[HSE06//r2SCAN+rVV10] a rearranged form of amorphous SiO2 with free OH, after adsorbing 0.7 HF per nm², 1.45 nm² cell (remark: a rebuilt layer, which a real surface needn't reach; one patch of a glass that a learned potential made): VBM of the upper half of the slab vs. vacuum = -9.63 eV, E_CBM − E_vac for the slab's top half = -2.15 eV
[r2SCAN+rVV10] OH-covered am-Al2O3 in a rearranged geometry, with 5.4 × 10¹⁴ OH/cm² replaced by Br, 1.11 nm² supercell (remark: a rebuilt layer, which a real surface needn't reach; one patch of a glass that a learned potential made): VBM of the upper half of the slab vs. vacuum = -7.38 eV, E_CBM − E_vac for the slab's top half = -3.68 eV
[r2SCAN+rVV10] aminated monoclinic HfO2(001), with 3.8 bridging NH2 and 3.8 bridging OH per nm², after replacing 2.8 NH2 per nm² by F, 1.05 nm² supercell (remark: the starting surface has a lower form): VBM of the upper half of the slab vs. vacuum = -7.03 eV, E_CBM − E_vac for the slab's top half = -2.72 eV
[HSE06//r2SCAN+rVV10] a rearranged form of bare β-Si3N4(0001), after replacing 2.0 N per nm² by 3 F each, 1.50 nm² cell (remark: a rebuilt layer, which a real surface needn't reach): VBM of the upper half of the slab vs. vacuum = -7.99 eV, E_CBM − E_vac for the slab's top half = -2.11 eV
[HSE06//r2SCAN+rVV10] initially bare a-InGaZnO4 after replacement of 3.4 O/nm² with Cl (2 Cl per O replaced), 1.16 nm² supercell (remark: a rebuilt layer, which a real surface needn't reach; one patch of a glass that a learned potential made): VBM of the upper half of the slab vs. vacuum = -8.42 eV, E_CBM − E_vac for the slab's top half = -5.46 eV
[HSE06//r2SCAN+rVV10] HF adsorbed at 1.1 nm⁻² on fluorinated bixbyite In2O3(111) bearing 3.4 bridge-bonded F per nm², 1.78 nm² supercell (remark: a rebuilt layer, which a real surface needn't reach): VBM of the upper half of the slab vs. vacuum = -7.91 eV, E_CBM − E_vac for the slab's top half = -5.12 eV
[HSE06//r2SCAN+rVV10] AlN(0001) with every outermost Al singly capped (NH2:NH3 = 3:1), following NH2 → Cl ligand exchange at 9.0 nm⁻², 1.00 nm² supercell (remark: the polar slab has an unscreened field): VBM of the upper half of the slab vs. vacuum = -6.89 eV
[HSE06//r2SCAN+rVV10] restructured bare (010) surface of β-Ga2O3 following adsorption of 20.4 hydrogen atoms per square nanometer, 1.37 nm² supercell (remark: a rebuilt layer, which a real surface needn't reach): VBM of the upper half of the slab vs. vacuum = -7.42 eV, E_CBM − E_vac for the slab's top half = -2.06 eV
[HSE06//r2SCAN+rVV10] initially bare InP(110) surface at HBr coverage of 4.1 nm⁻², 1.47 nm² supercell (remark: r2SCAN+rVV10 missed its lab check on level shifts): VBM of the upper half of the slab vs. vacuum = -6.79 eV, E_CBM − E_vac for the slab's top half = -4.83 eV
[r2SCAN+rVV10] HBr-covered Ge(100), 0.8 molecules/nm² adsorbed on the clean p(2×2) buckled-dimer reconstruction, 1.28 nm² supercell (remark: this method missed its lab check on level shifts): VBM of the upper half of the slab vs. vacuum = -5.23 eV, E_CBM − E_vac for the slab's top half = -4.75 eV
[HSE06//r2SCAN+rVV10] fluorinated wurtzite ZnO(0001) (5.6 bridging F/nm²) after adsorption of 7.4 HF/nm², 1.08 nm² supercell (remark: a rebuilt layer, which a real surface needn't reach; the polar slab has an unscreened field): VBM of the upper half of the slab vs. vacuum = -7.51 eV, E_CBM − E_vac for the slab's top half = -3.33 eV
[HSE06//r2SCAN+rVV10] initially bare GaN(10-10), after adsorbing 6.1 HCl per nm², 0.99 nm² cell: VBM of the upper half of the slab vs. vacuum = -7.68 eV, E_CBM − E_vac for the slab's top half = -3.87 eV